First-principles data

crystal & space group & case & theory & remark & result \\
\hline
wurtzite AlN & P6$_{3}$mc & interstitial B, N$_{defect}$ = 1e20 cm^-3, charge state +3, free-carrier scattering omitted & HSE06 (partly with r²SCAN force constants) + T-matrix and Boltzmann transport & the same calculation in r2SCAN missed its lab check on dopants that give free carriers; the defect's scattering is probably a little low; from a small supercell, whose images affect the defect strongly & κ$_{L}$ (⊥ c, 300 K) 132 W/m·K; lattice contribution to the thermal conductivity in the c direction at 300 K 131 W/m·K \\
4H-SiC & - & Pb-for-Si substitution, 4H phase, 1×10²⁰ cm⁻³ neutral defects on Si h sites & r²SCAN + T-matrix and Boltzmann transport & this method missed its lab check & κ$_{L}$ (⊥ c, 300 K) 143 W/m·K; lattice contribution to the thermal conductivity in the c direction at 300 K 125 W/m·K \\
ZnInGaO4 & R3m & Au on Ga's site, ordered model, neutral, averaged over directions & HSE06 (partly with r²SCAN force constants) + T-matrix and Boltzmann transport & the same calculation in r2SCAN missed its lab check; the real, disordered material conducts heat much less well & lattice thermal conductivity at 300 K for a defect concentration of 1 × 10¹⁷ cm⁻³ 25.4 W/m·K; lattice component of the thermal conductivity at 300 K with 1 × 10¹⁸ defects per cm³ 25.2 W/m·K; κ$_{lat}$(300 K) at a defect concentration of 1×10¹⁹ cm⁻³ 23.6 W/m·K; lattice contribution to the thermal conductivity at 300 K with 1 × 10²⁰ defects per cm³ 17.7 W/m·K; lattice thermal conductivity at 300 K for a defect concentration of 1 × 10²¹ cm⁻³ 9.24 W/m·K \\
alpha-Ga$_{2}$O$_{3}$ & - & N-for-O substitution, -1 charge state, excluding phonon scattering by free carriers, isotropic average & r²SCAN + T-matrix and Boltzmann transport & this method missed its lab check on dopants that give free carriers; the defect's scattering is probably a little low & lattice thermal conductivity at 300 K for a defect concentration of 1 × 10¹⁷ cm⁻³ 16.3 W/m·K; lattice component of the thermal conductivity at 300 K with 1 × 10¹⁸ defects per cm³ 16.3 W/m·K; κ$_{lat}$(300 K) at a defect concentration of 1×10¹⁹ cm⁻³ 16.3 W/m·K; lattice contribution to the thermal conductivity at 300 K with 1 × 10²⁰ defects per cm³ 16.0 W/m·K; lattice thermal conductivity at 300 K for a defect concentration of 1 × 10²¹ cm⁻³ 13.7 W/m·K \\
corundum (Al$_{2}$O$_{3}$) & - & Si-for-O substitution, defect charge +4, off-center Si resembling an interstitial next to a vacancy, scattering by free carriers excluded, 1e20 defects per cm³, mean over crystal directions & HSE06 (partly with r²SCAN force constants) + T-matrix and Boltzmann transport & the same calculation in r2SCAN missed its lab check on dopants that give free carriers; the defect's scattering is probably a little low & 300 K lattice thermal conductivity with phonon MFPs boundary-limited to 20 nm 9.07 W/m·K; 300 K lattice thermal conductivity with phonon MFPs boundary-limited to 100 nm 13.4 W/m·K; 300 K lattice thermal conductivity with phonon MFPs boundary-limited to 1000 nm 19.5 W/m·K \\
C & Fd-3m & interstitial B, defects of charge +1, ignoring scattering from mobile carriers & PBEsol (partly with r²SCAN force constants) + T-matrix and Boltzmann transport & the same calculation in r2SCAN missed its lab check on dopants that give free carriers; rough, as it's largely extrapolated to long waves; from a small supercell, whose images affect the defect strongly & lattice thermal conductivity at 300 K for a defect concentration of 1 × 10²¹ cm⁻³ 189 W/m·K \\
rutile SnO$_{2}$ & - & C-for-O substitution, 1E20 defects/cm3 of charge +4, C shifted off its lattice site (interstitial-like, adjacent vacancy), phonon scattering by carriers not included & HSE06 (partly with r²SCAN force constants) + T-matrix and Boltzmann transport & the same calculation in r2SCAN missed its lab check on dopants that give free carriers; the defect's scattering is probably a little low; rough, as a distortion around the defect is nearly unstable & κ$_{L}$ (⊥ c, 300 K) 16.3 W/m·K; lattice contribution to the thermal conductivity in the c direction at 300 K 24.1 W/m·K \\
diamond cubic Si & Fd-3m & interstitial W, neutral point defects, number density 1·10²⁰ cm⁻³ & PBEsol (partly with r²SCAN force constants) + T-matrix and Boltzmann transport & the same calculation in r2SCAN missed its lab check; from a small supercell, whose images affect the defect strongly & 300 K lattice thermal conductivity with phonon MFPs boundary-limited to 20 nm 9.33 W/m·K; 300 K lattice thermal conductivity with phonon MFPs boundary-limited to 100 nm 14.6 W/m·K; 300 K lattice thermal conductivity with phonon MFPs boundary-limited to 1000 nm 20.3 W/m·K \\
zinc-blende GaAs & F-43m & Ca on Ga's site, charge -1, no free-carrier scattering, 1e20 defects/cm³ & r²SCAN + T-matrix and Boltzmann transport & this method missed its lab check on dopants that give free carriers; the defect's scattering is probably a little low & κ$_{lat}$ at 300 K with the defect modeled as a pure force-constant perturbation 20.2 W/m·K \\
beta-Si$_{3}$N$_{4}$ & - & P-for-Si substitution, defects of charge +1 at 1×10²⁰ cm⁻³, no scattering by free electrons or holes, mean over crystal directions & HSE06 (partly with r²SCAN force constants) + T-matrix and Boltzmann transport & the same calculation in r2SCAN missed its lab check on dopants that give free carriers; this method makes the pure crystal's conductivity far too high & lattice thermal conductivity at 300 K with defect scattering from the mass difference only 203 W/m·K \\
zincblende AlSb & - & C-for-Al substitution, N$_{defect}$ = 1e20 cm^-3, charge state +1, free-carrier scattering omitted & r²SCAN + T-matrix and Boltzmann transport & this method missed its lab check on dopants that give free carriers; the defect's scattering is probably a little low & κ$_{lat}$ at 300 K with the defect modeled as a pure force-constant perturbation 31.7 W/m·K \\
zincblende BP & - & Ta-for-B substitution, Ta relaxes away from the ideal site, net defect charge +2, phonon scattering by carriers not included & HSE06 (partly with r²SCAN force constants) + T-matrix and Boltzmann transport & the same calculation in r2SCAN missed its lab check on dopants that give free carriers; rough, as it's largely extrapolated to long waves; from a small supercell, whose images affect the defect strongly & lattice thermal conductivity at 300 K for a defect concentration of 1 × 10²¹ cm⁻³ 27.0 W/m·K \\
cubic BAs & F-43m & interstitial H, charge -1, no free-carrier scattering, 1e20 defects/cm³ & HSE06 (partly with r²SCAN force constants) + T-matrix and Boltzmann transport & the same calculation in r2SCAN missed its lab check on dopants that give free carriers; from a small supercell, whose images affect the defect strongly & phonon thermal conductivity at 300 K including only the defect's force-constant perturbation and not its mass 205 W/m·K \\
diamond-cubic Ge & Fd-3m & Cu on Ge's site, charge -3, no free-carrier scattering, 1e20 defects/cm³ & PBEsol (partly with r²SCAN force constants) + T-matrix and Boltzmann transport & the same calculation in r2SCAN missed its lab check on dopants that give free carriers; from a small supercell, whose images affect the defect strongly; the host's gap nearly or wholly closes in this functional; sensitive to a small gap between the defect's levels & 300 K lattice thermal conductivity with phonon MFPs boundary-limited to 20 nm 5.72 W/m·K; 300 K lattice thermal conductivity with phonon MFPs boundary-limited to 100 nm 10.6 W/m·K; 300 K lattice thermal conductivity with phonon MFPs boundary-limited to 1000 nm 17.8 W/m·K \\
wurtzite ZnO & P6$_{3}$mc & S-for-O substitution, uncharged defects, mean over crystal directions & HSE06 (partly with r²SCAN force constants) + T-matrix and Boltzmann transport & the same calculation in r2SCAN missed its lab check & lattice thermal conductivity at 300 K for a defect concentration of 1 × 10¹⁷ cm⁻³ 54.1 W/m·K; lattice component of the thermal conductivity at 300 K with 1 × 10¹⁸ defects per cm³ 54.0 W/m·K; κ$_{lat}$(300 K) at a defect concentration of 1×10¹⁹ cm⁻³ 52.6 W/m·K; lattice contribution to the thermal conductivity at 300 K with 1 × 10²⁰ defects per cm³ 44.2 W/m·K; lattice thermal conductivity at 300 K for a defect concentration of 1 × 10²¹ cm⁻³ 25.8 W/m·K \\
zinc-blende AlAs & F-43m & P on Al's site, charge +2, no free-carrier scattering, 1e20 defects/cm³ & HSE06 (partly with r²SCAN force constants) + T-matrix and Boltzmann transport & the same calculation in r2SCAN missed its lab check on dopants that give free carriers & lattice thermal conductivity at 300 K with defect scattering from the mass difference only 99.2 W/m·K \\